Computed values

[MS0] AgHg2ScSe3S [Cm, no. 8]: effective mass of electrons = 0.22 mₑ